SiO2 (amorphous, surface OH: 4.1 nm⁻²), loss peak (mostly the O-H stretch of OH bonded to Si) in the infrared difference spectrum (after less before, reacting groups only, field normal to the surface, 20 cm-1 line width) of the step O-H* + SiMe2(NMe2)2 → O-SiMe(NMe2)2* + CH4, 1.5 nm² cell
functional: r2SCAN+rVV10
remark: not checked against measurements; one small patch, and a learned potential made the glass; the product may have lower forms
infrared (IR) absorption intensity lost per simulation cell, as for one line of the same height: 60 km/mol

H/Si(100)-(2×1) at 1 ML coverage (one H on each dimerized Si), loss peak (mostly the Si-H stretch of SiH bonded to three Si) in the infrared difference spectrum (after less before, reacting groups only, field normal to the surface, 20 cm-1 line width) of the step Si-H* + SiMe3(NMe2) → Si-SiMe3* + HNMe2, 1.2 nm² cell
functional: r2SCAN+rVV10
remark: not checked against measurements; this method's intensities are noisy on Si and Ge, and weak ones by twofold or more; the product may have lower forms
infrared (IR) absorption intensity lost per simulation cell, as for one line of the same height: 17 km/mol

(0001) surface of β-Si3N4 bearing 6.0 NH2 and 6.0 NH per square nanometer, loss peak (mostly the scissor of NH2 bonded to Si) in the infrared difference spectrum (after less before, reacting groups only, field normal to the surface, 20 cm-1 line width) of the step N-MoF5* + NH3 → N-MoF4(NH2)* + HF (earlier: MoF6 binds at N-H and loses F as HF; one surface proton had also moved), 1.5 nm² cell
functional: r2SCAN+rVV10
remark: not checked against measurements; the product may have lower forms
infrared (IR) absorption intensity lost per simulation cell, as for one line of the same height: 76 km/mol